{"compound": "t-ZrO2 (100)", "system": "3.6 Å film", "method": "DFT (LDA)", "calculated smallest direct gap [eV]": 3.586, "expt.": "ZrO2 (tetragonal, P42/nmc): smallest direct gap = 5.87 eV (film, nanostructure, 5 nm layers in Al2O3 nanolaminate, Al2O3 absorption subtracted, optical transmission and reflection)"}
{"compound": "V2CO2", "space_group": "I-4m2", "system": "isolated sheet, 1 layer", "method": "PBE+D3(BJ)", "mean distance to the nearest neighbour [Å]": 1.819, "height between the outermost atoms [Å]": 4.215, "lattice constant a [Å]": 3.078}
{"compound": "lanthanum cobalt germanide LaCo2Ge", "space_group": "R-3m", "system": "(11-20) slab, 4.0 Å film", "method": "DFT (LDA)", "density of states within about 0.2 eV of the Fermi level [states/eV per atom]": 0.963}
{"compound": "calcium magnesium oxide CaMg3O8", "space_group": "R-3", "system": "substitutional Sr impurity at the Mg site, 1 in 12", "method": "DFT (LDA)", "remark": "doubtful", "substitution energy [eV]": 0.14}
{"compound": "intermetallic Be5Pd", "space_group": "Cm", "system": "under -0.5% of biaxial strain in the (110) plane", "method": "DFT-PBE", "density of states within about 0.4 eV of the Fermi level [states/eV per atom]": 0.129}
{"compound": "ordered In0.75Al0.25Sb", "space_group": "Amm2", "method": "DFT (LDA)", "lattice constant a [Å]": 4.508, "lattice constant b [Å]": 9.013, "lattice constant c [Å]": 12.75, "density [g/cm³]": 5.504, "mean distance to the nearest neighbour [Å]": 2.725, "mean distance from In to its 4 nearest neighbours [Å]": 2.785}
{"compound": "Sb2Se3", "space_group": "Pnma", "system": "isolated sheet, 1 layer", "method": "HSE06@PBE", "calculated smallest direct gap [eV]": 1.382, "expt.": "bulk Sb2Se3 (Pnma): smallest direct gap = 1.22 eV"}
{"compound": "CoCu3", "space_group": "C2/c", "system": "(001) surface, 3.5 Å film", "method": "DFT-PBEsol", "surface energy [J/m2]": 2.09}
{"compound": "scandium indium gallium oxide ScIn2GaO6", "space_group": "R3", "system": "substitutional Sr impurity at the Sc site, 1 in 4", "method": "DFT (LDA)", "net spin moment of the cell [μB]": 0.999, "largest spin moment on one atom [μB]": 0.096}
{"compound": "AlIn3Sb2As2", "space_group": "Cmm2", "method": "MACE-MPA-0 (machine-learned potential)", "formation energy [eV/atom]": -0.19}
{"compound": "anticotunnite Rb2S", "method": "DFT-PBEsol", "lattice constant a [Å]": 8.208, "lattice constant b [Å]": 5.043, "lattice constant c [Å]": 9.856, "density [g/cm³]": 3.305, "mean distance to the nearest neighbour [Å]": 3.252, "shortest distance between two atoms [Å]": 3.212, "expt.": "Rb2S (Fm-3m): density = 2.91 g/cm³ (293 K)"}
{"compound": "rhombohedral V2O3", "method": "DFT-PBE", "net magnetic moment [μB/atom]": 0.45}
{"compound": "Z phase (NbCrN)", "system": "neutral antisite Cr on the Nb sublattice, 24-atom cell, from the pure elements", "method": "PET-OMat-S (machine-learned potential)", "formation energy [eV]": 1.50}
{"compound": "ordered In0.5Ga0.5S", "space_group": "R3m", "system": "substitutional Zn impurity at the Ga site, 1 in 7", "method": "PET-OMat-S+D3(BJ) (machine-learned potential)", "substitution energy [eV]": 0.37}
{"compound": "ordered Hf0.6Zr0.4Se2", "space_group": "P-3m1", "system": "neutral Zr vacancy, 45-atom cell, from the pure elements", "method": "PBE+D3(BJ)", "formation energy [eV]": 7.45}
{"compound": "SnGeSe2", "space_group": "Pmc21", "system": "sheet, 1 layer", "method": "DFT-PBE", "remark": "doubtful", "ionization energy [eV]": 4.74}
{"compound": "InGaSSe", "space_group": "P-6m2", "system": "Ge substituting for Ga, 1 in 8", "method": "DFT (LDA)", "remark": "doubtful: the moment doesn't fit the electron count, so bands are partly filled on this k-mesh", "net spin moment of the cell [μB]": 0.553, "largest spin moment on one atom [μB]": 0.110}
{"compound": "osbornite (TiN)", "system": "(001) slab, 4.2 Å film", "method": "vdW-DF", "density of states within about 0.2 eV of the Fermi level [states/eV per atom]": 0.497}
{"compound": "intermetallic Ag2NiSn", "space_group": "P4/nmm", "method": "DFT-r2SCAN", "formation energy [eV/atom]": 0.02}
{"compound": "NbWS2Se2", "space_group": "P-6m2", "system": "substitutional Br impurity at the S site, 1 in 8", "method": "PBE+D3(BJ)", "lattice constant a [Å]": 3.282, "lattice constant c [Å]": 12.35, "mean distance from the doped site to its 3 nearest neighbours [Å]": 2.624, "change in volume per atom [%]": 0.205}
{"compound": "chromium fluoride Cr2F5", "space_group": "C2/c", "system": "substitutional Mo impurity at the Cr site (6-fold site), 1 in 8", "method": "DFT-r2SCAN", "net spin moment of the cell [μB]": 26, "largest spin moment on one atom [μB]": 3.713}
{"compound": "CeMg2Si2-type BaPd2As2", "method": "DFT-PBEsol", "density of states within about 0.4 eV of the Fermi level [states/eV per atom]": 0.509}
{"compound": "wurtzite AlP", "space_group": "P63mc", "system": "(11-20) surface, 7.8 Å film", "method": "DFT (LDA)", "ionization energy [eV]": 5.82}
{"compound": "sodium bismuth tin oxide NaBiSn2O6", "space_group": "R3", "method": "MACE-MPA-0 (machine-learned potential)", "volume [Å³/atom]": 13.4}